## Sc [P63/mmc], CTB on (10-12)
RPBE on r²SCAN geometries results
remark: not checked against measurements
planar fault energy: 164 mJ/m²

## ZnTe [F-43m], intrinsic stacking fault on (111), with 10×10²⁰ free electrons per cm³
LDA on r²SCAN geometries results
remark: not checked against measurements
planar fault energy: 17.0 mJ/m²

## SiC [P63mc], (0001) 1SSF(4,2), 6H polytype, Zhdanov symbol read towards the Si-terminated face, in-plane biaxial strain of +2% (tensile)
DFT (r2SCAN) results
remark: not checked against measurements
planar fault energy: 2.1 mJ/m²

## I2 stacking fault on (0001) in a random wurtzite Ga0.5In0.5N alloy, in the absence of segregation
PBEsol on r²SCAN geometries results
remark: the same calculation in r2SCAN missed its lab check; probably too high, by a chance of its cells
excess energy of the fault per unit area: 65.3 mJ/m²

## CdTe [F-43m], CTB on (111), rotational twin, in-plane biaxial tension, ε = +2%
LDA on r²SCAN geometries results
remark: not checked against measurements
planar fault energy: 9.0 mJ/m²

## GaAs [F-43m], intrinsic stacking fault on (111)
LDA on r²SCAN geometries results
planar fault energy: 51.8 mJ/m²

## InP [F-43m], anti-phase boundary on the (110) plane, with lateral offset from the ideal structure, compressive in-plane strain of 2% along both axes
DFT (r2SCAN) results
remark: not checked against measurements
planar fault energy: 501 mJ/m²

## AlAs [F-43m], anti-phase boundary on the (112) plane, laterally translated relative to the ideal structure, mean value for the two inequivalent boundaries
LDA on r²SCAN geometries results
remark: not checked against measurements; the two boundaries charge each other, so it depends on their spacing
planar fault energy: 1119 mJ/m²

## Al3Sc [Pm-3m], anti-phase boundary on the (001) plane, R = 1/2[110]
RPBE on r²SCAN geometries results
remark: the same calculation in r2SCAN missed its lab check
planar fault energy: 283 mJ/m²

## Cu [Fm-3m], intrinsic stacking fault on (111)
DFT (r2SCAN) results
planar fault energy: 50.4 mJ/m²
unrelaxed fault energy: 50.8 mJ/m²

## AlSb [F-43m], anti-phase boundary on the (110) plane, with lateral offset from the ideal structure, compressive in-plane strain of 2% along both axes
HSE06 on r²SCAN geometries results
remark: not checked against measurements
planar fault energy: 460 mJ/m²

## BeSe [F-43m], coherent twin boundary on (111), a rotation twin
HSE06 on r²SCAN geometries results
remark: not checked against measurements
planar fault energy: 16.6 mJ/m²

## (0001) I2 stacking fault in random hcp Ru0.833Mo0.167, in the absence of segregation
DFT (r2SCAN) results
remark: this method missed its lab check
excess energy of the fault per unit area: 539 mJ/m²

## CdSe [F-43m], twin lamella with a thickness of 3d (d = interplanar spacing) on (111), for the pair of bounding faces
PBEsol on r²SCAN geometries results
remark: not checked against measurements
planar fault energy: 3.2 mJ/m²

## Pb [Fm-3m], twin lamella with a thickness of 3d (d = interplanar spacing) on (111), for the pair of bounding faces
DFT (r2SCAN) results
remark: not checked against measurements
planar fault energy: 46.6 mJ/m²
unrelaxed fault energy: 52.8 mJ/m²

## Zr [P63/mmc], I2-type BSF on (0001), ε∥ = −2% (biaxial, in-plane, tension positive)
DFT (r2SCAN) results
remark: not checked against measurements
planar fault energy: 268 mJ/m²